Simulation summary

## Hf3ZrCN3 (space group P3m1)
PET-OMat-S (machine-learned potential) results
stiffness matrix element C44: 111.7 GPa
Poisson's ratio (Hill): 0.246
vL (polycrystal): 6.011 km s⁻¹
vt (polycrystal): 3.489 km s⁻¹
Debye temperature from elastic constants: 502.5 K

## ZrSn2N4 (space group R3m)
PET-OMAD-S+D3(BJ) (machine-learned potential) results
stiffness matrix element C44: 65.26 GPa
Poisson's ratio (Hill): 0.346
vL (polycrystal): 6.310 km s⁻¹
vt (polycrystal): 3.062 km s⁻¹
Debye temperature from elastic constants: 434.8 K

## Mg2GaSn (space group I4/mmm)
PET-MAD-S 1.6 (machine-learned potential) results
stiffness matrix element C44: 9.89 GPa
Poisson's ratio (Hill): 0.349
vL (polycrystal): 3.820 km s⁻¹
vt (polycrystal): 1.838 km s⁻¹
Debye temperature from elastic constants: 223.8 K

## Cd3Hg3Se5Te (space group P3m1)
N12 results
stiffness matrix element C44: 13.39 GPa
Poisson's ratio (Hill): 0.349
vL (polycrystal): 3.118 km s⁻¹
vt (polycrystal): 1.501 km s⁻¹
Debye temperature from elastic constants: 161.7 K